Formula  System  Theory  Remark  ¹⁷O quadrupolar coupling constant C_Q [MHz]
amorphous-phase InGaZnO4  O atom (bonded to 3 In at 2.05 to 2.12 Å), non-defective cell, melt-quench realization 1  LAK on r²SCAN geometries  such values missed their lab check; a learned potential made the glass  4.55